Computed values

Within r2SCAN+rVV10 shifted to the HSE06 gap, BaSeCl (No. 71) is found to have a n(0) of 1.97, an ε$_{inf}$ of 3.90, an index of refraction at 589 nm of 2.04, a double refraction at long wavelengths of 0.204, a birefringence (λ = 589 nm) of 0.249 and an absorption threshold for vertical transitions at α = 1 μm⁻¹ of 4.43 eV.

Ac$_2$MoSbO$_8$ (No. 2) was studied in r2SCAN+U shifted to the HSE06 gap, where its n(0) equals 2.08, its ε$_{inf}$ equals 4.32, its index of refraction at 589 nm equals 2.17, its double refraction at long wavelengths equals 0.214, its birefringence (λ = 589 nm) equals 0.269 and its ν$_d$ equals 14.

Within r2SCAN+rVV10 shifted to the HSE06 gap, Li2CuTaSe4 (P-42m) is found to have a n(0) of 2.21, an ε$_{inf}$ of 4.90, an index of refraction at 589 nm of 2.35, a double refraction at long wavelengths of 0.153, a birefringence (λ = 589 nm) of 0.191 and a ν$_d$ of 11.

BaCrAsO$_6$ (No. 149) was studied in r2SCAN+U shifted to the HSE06 gap, where its n(0) equals 2.12, its ε$_{inf}$ equals 4.49, its index of refraction at 589 nm equals 2.25, its double refraction at long wavelengths equals 0.108, its birefringence (λ = 589 nm) equals 0.157 and its absorption threshold for vertical transitions at α = 1 μm⁻¹ equals 2.69 eV.

6H-lead diiodide (No. 156) was studied in r2SCAN shifted to the HSE06 gap with spin–orbit coupling, where its n(0) equals 2.58, its ε$_{inf}$ equals 6.63, its index of refraction at 589 nm equals 3.00, its double refraction at long wavelengths equals 0.087, its birefringence (λ = 589 nm) equals 0.265 and its absorption threshold for vertical transitions at α = 1 μm⁻¹ equals 2.11 eV. Experiment gives PbI2 (P-3m1) a refractive index of 2.7 and an electronic permittivity of 5.9 (along c, infrared reflectivity).

TlHoGeCl$_6$ (No. 149) was studied in r2SCAN+rVV10 shifted to the HSE06 gap, where its n(0) equals 1.92, its ε$_{inf}$ equals 3.68, its index of refraction at 589 nm equals 1.98, its double refraction at long wavelengths equals 0.031, its birefringence (λ = 589 nm) equals 0.036 and its ν$_d$ equals 22.

Within r2SCAN+rVV10 shifted to the HSE06 gap, SrAu$_2$SnS$_4$ (No. 23) is found to have a n(0) of 2.56, an ε$_{inf}$ of 6.54, an index of refraction at 589 nm of 2.78, a double refraction at long wavelengths of 0.217, a birefringence (λ = 589 nm) of 0.239 and an absorption threshold for vertical transitions at α = 1 μm⁻¹ of 2.73 eV.

Co2ClF3 (C2/m) was studied in r2SCAN+U+rVV10 shifted to the HSE06 gap, where its n(0) equals 1.61, its ε$_{inf}$ equals 2.60, its index of refraction at 589 nm equals 1.63, its double refraction at long wavelengths equals 0.054, its birefringence (λ = 589 nm) equals 0.058 and its ν$_d$ equals 50.

Li$_3$IrF$_7$ (No. 8) was studied in r2SCAN shifted to the HSE06 gap, where its n(0) equals 1.53, its ε$_{inf}$ equals 2.34, its index of refraction at 589 nm equals 1.64, its double refraction at long wavelengths equals 0.040, its birefringence (λ = 589 nm) equals 0.155 and its absorption threshold for vertical transitions at α = 1 μm⁻¹ equals 2.16 eV.

Within r2SCAN+rVV10 shifted to the HSE06 gap, RbLuSe$_2$ (No. 166) is found to have a n(0) of 2.29, an ε$_{inf}$ of 5.22, an index of refraction at 589 nm of 2.42, a double refraction at long wavelengths of 0.096, a birefringence (λ = 589 nm) of 0.131 and a ν$_d$ of 12.

CsNi2Se3 (P-3m1) was studied in r2SCAN+rVV10 shifted to the HSE06 gap, where its n(0) equals 3.26, its ε$_{inf}$ equals 10.6, its index of refraction at 589 nm equals 3.44, its double refraction at long wavelengths equals 1.041, its birefringence (λ = 589 nm) equals 0.994 and its absorption threshold for vertical transitions at α = 1 μm⁻¹ equals 1.23 eV.

Within r2SCAN shifted to the HSE06 gap, La4FeSb2S10 (Pbcm) is found to have a n(0) of 2.70, an ε$_{inf}$ of 7.32, an index of refraction at 589 nm of 2.97, a double refraction at long wavelengths of 0.103, a birefringence (λ = 589 nm) of 0.477 and an absorption threshold for vertical transitions at α = 1 μm⁻¹ of 2.03 eV.

Li$_4$GaF$_7$ (No. 216) was studied in r2SCAN shifted to the HSE06 gap, where its n(0) equals 1.34, its ε$_{inf}$ equals 1.81, its index of refraction at 589 nm equals 1.35, its ν$_d$ equals 110, its absorption threshold for vertical transitions at α = 1 μm⁻¹ equals 9.05 eV and its calculated optical absorption onset relative to E$_g$ equals 0.29 eV.

CaTi$_3$O(PO$_4$)$_3$ (No. 11) was studied in r2SCAN+U shifted to the HSE06 gap, where its n(0) equals 1.75, its ε$_{inf}$ equals 3.06, its index of refraction at 589 nm equals 1.78, its double refraction at long wavelengths equals 0.039, its birefringence (λ = 589 nm) equals 0.048 and its absorption threshold for vertical transitions at α = 1 μm⁻¹ equals 2.85 eV.

Within r2SCAN shifted to the HSE06 gap with spin–orbit coupling, AcTc2O8I (P-3m1) is found to have a n(0) of 1.99, an ε$_{inf}$ of 3.94, an index of refraction at 589 nm of 2.32, a double refraction at long wavelengths of 0.047, a birefringence (λ = 589 nm) of 0.043 and an absorption threshold for vertical transitions at α = 1 μm⁻¹ of 2.07 eV.

Within r2SCAN+U shifted to the HSE06 gap, Mn3Cr3V2O16 (P1) is found to have a n(0) of 2.63, an ε$_{inf}$ of 6.92, an index of refraction at 589 nm of 3.30, a double refraction at long wavelengths of 0.301, a birefringence (λ = 589 nm) of 1.320 and an absorption threshold for vertical transitions at α = 1 μm⁻¹ of 1.99 eV.

AgScMo$_2$O$_8$ (No. 164) was studied in r2SCAN shifted to the HSE06 gap, where its n(0) equals 1.98, its ε$_{inf}$ equals 3.92, its index of refraction at 589 nm equals 2.03, its double refraction at long wavelengths equals 0.027, its birefringence (λ = 589 nm) equals 0.021 and its ν$_d$ equals 27.

Ba$_3$ZrTi$_2$O$_9$ (No. 164) was studied in r2SCAN shifted to the HSE06 gap, where its n(0) equals 2.20, its ε$_{inf}$ equals 4.85, its index of refraction at 589 nm equals 2.28, its double refraction at long wavelengths equals 0.000, its birefringence (λ = 589 nm) equals 0.001 and its ν$_d$ equals 21.

Within r2SCAN shifted to the HSE06 gap, LiAgPdCl$_6$ (No. 102) is found to have a n(0) of 3.03, an ε$_{inf}$ of 9.17, an index of refraction at 589 nm of 2.30, a double refraction at long wavelengths of 0.561, a birefringence (λ = 589 nm) of 0.530 and an absorption threshold for vertical transitions at α = 1 μm⁻¹ of 1.14 eV.

Ba$_2$Sr$_2$La$_2$Cu$_6$O$_{13}$ (No. 42) was studied in r2SCAN shifted to the HSE06 gap, where its n(0) equals 2.43, its ε$_{inf}$ equals 5.91, its index of refraction at 589 nm equals 2.78, its double refraction at long wavelengths equals 0.571, its birefringence (λ = 589 nm) equals 0.929 and its absorption threshold for vertical transitions at α = 1 μm⁻¹ equals 2.45 eV.

LaH2Br (R-3m) was studied in r2SCAN+rVV10 shifted to the HSE06 gap, where its n(0) equals 2.17, its ε$_{inf}$ equals 4.70, its index of refraction at 589 nm equals 2.27, its double refraction at long wavelengths equals 0.092, its birefringence (λ = 589 nm) equals 0.117 and its ν$_d$ equals 15.

CoZr$_6$Cl$_{15}$ (No. 229) was studied in r2SCAN shifted to the HSE06 gap, where its n(0) equals 2.35, its ε$_{inf}$ equals 5.51, its index of refraction at 589 nm equals 3.08, its absorption threshold for vertical transitions at α = 1 μm⁻¹ equals 1.85 eV, its calculated optical absorption onset relative to E$_g$ equals 0.00 eV and its absorption threshold for vertical transitions at α = 10 μm⁻¹ equals 2.07 eV.

Within r2SCAN+U shifted to the HSE06 gap, Ca$_2$MnO$_3$ (No. 164) is found to have a n(0) of 1.90, an ε$_{inf}$ of 3.60, an index of refraction at 589 nm of 1.93, a double refraction at long wavelengths of 0.010, a birefringence (λ = 589 nm) of 0.012 and a ν$_d$ of 38.

C$_{16}$H$_{12}$N$_8$S$_2$ (No. 2) was studied in r2SCAN+rVV10 shifted to the HSE06 gap, where its n(0) equals 1.99, its ε$_{inf}$ equals 3.96, its index of refraction at 589 nm equals 2.15, its double refraction at long wavelengths equals 0.415, its birefringence (λ = 589 nm) equals 0.674 and its absorption threshold for vertical transitions at α = 1 μm⁻¹ equals 2.82 eV.

PrVO$_4$ (praseodymium vanadate) (No. 141) was studied in r2SCAN shifted to the HSE06 gap, where its n(0) equals 2.00, its ε$_{inf}$ equals 4.00, its index of refraction at 589 nm equals 2.05, its double refraction at long wavelengths equals 0.162, its birefringence (λ = 589 nm) equals 0.176 and its ν$_d$ equals 29.

Within r2SCAN shifted to the HSE06 gap, LiCu$_2$BP$_2$O$_8$(OH)$_2$ (No. 19) is found to have a n(0) of 1.64, an ε$_{inf}$ of 2.70, an index of refraction at 589 nm of 1.67, a double refraction at long wavelengths of 0.024, a birefringence (λ = 589 nm) of 0.027 and a ν$_d$ of 38.

Within r2SCAN+rVV10 shifted to the HSE06 gap, Sr$_3$CeS$_7$ (No. 44) is found to have a n(0) of 2.41, an ε$_{inf}$ of 5.83, an index of refraction at 589 nm of 2.96, a double refraction at long wavelengths of 0.139, a birefringence (λ = 589 nm) of 0.236 and an absorption threshold for vertical transitions at α = 1 μm⁻¹ of 2.05 eV.

Within r2SCAN shifted to the HSE06 gap, Y$_2$O$_2$(CN$_2$) (yttrium oxide carbodiimide) (No. 194) is found to have a n(0) of 1.94, an ε$_{inf}$ of 3.77, an index of refraction at 589 nm of 1.98, a double refraction at long wavelengths of 0.323, a birefringence (λ = 589 nm) of 0.353 and a ν$_d$ of 37.

C$_{12}$H$_{10}$Hg (No. 14) was studied in r2SCAN+rVV10 shifted to the HSE06 gap, where its n(0) equals 1.89, its ε$_{inf}$ equals 3.59, its index of refraction at 589 nm equals 1.95, its double refraction at long wavelengths equals 0.236, its birefringence (λ = 589 nm) equals 0.264 and its ν$_d$ equals 22.

Bi$_7$Ru$_3$O$_{18}$ (No. 8) was studied in r2SCAN shifted to the HSE06 gap, where its n(0) equals 2.96, its ε$_{inf}$ equals 8.75, its index of refraction at 589 nm equals 3.68, its double refraction at long wavelengths equals 0.172, its birefringence (λ = 589 nm) equals 0.650 and its absorption threshold for vertical transitions at α = 1 μm⁻¹ equals 1.57 eV.

Within r2SCAN shifted to the HSE06 gap, ZnSnO3 (R-3c) is found to have a n(0) of 1.97, an ε$_{inf}$ of 3.88, an index of refraction at 589 nm of 2.02, a double refraction at long wavelengths of 0.041, a birefringence (λ = 589 nm) of 0.042 and a ν$_d$ of 26.

Li5TcO5 (C2/m) was studied in r2SCAN shifted to the HSE06 gap, where its n(0) equals 2.18, its ε$_{inf}$ equals 4.75, its index of refraction at 589 nm equals 2.02, its double refraction at long wavelengths equals 0.143, its birefringence (λ = 589 nm) equals 0.828 and its absorption threshold for vertical transitions at α = 1 μm⁻¹ equals 1.78 eV.